1. reaction Ru(C6H6)(chd)* → Ru(cyclo[CH2CHCHCHCHCH])(C6H6)* + H* on Ru(0001) precovered with 7.5 NH per nm², 1.59 nm² cell, chd: 1,3-cyclohexadiene: harmonic transition-state theory on RPBE//rev-vdW-DF2 (remark: may be too fast, as any rise to the separated fragments isn't counted; the reactant is unbound in this method, so this means little) log10(kf/s⁻¹) at 200 °C -1.5, log10(kf/s⁻¹) at 300 °C 1.0, log10(kf/s⁻¹) at 400 °C 2.7
2. the reaction MoO(OH)* → MoO2* + H* on Mo(111): harmonic transition-state theory on rev-vdW-DF2 (remark: this method missed its lab check on barriers) log10(kf/s⁻¹) at 200 °C 6.8, log10(kf/s⁻¹) at 300 °C 7.9, log10(kf/s⁻¹) at 400 °C 8.7, log₁₀(k_−1/s⁻¹), reverse step, per site with θ = 1 for each reacting adsorbate, T = 300 °C 0.8